{"formula": "Sn4Se3SC4N4F4", "sg": "Pm", "case": "+1.5% biaxial strain in the (001) plane", "xc": "EV93", "calculated energy band gap [eV]": 2.70}
{"formula": "Bi3In2Sb", "sg": "P-6m2", "xc": "SCAN", "remark": "doubtful: the k-mesh, or the interpolation on it, may be too coarse", "density of states within about 0.2 eV of the Fermi energy [states/eV per atom]": 0.537}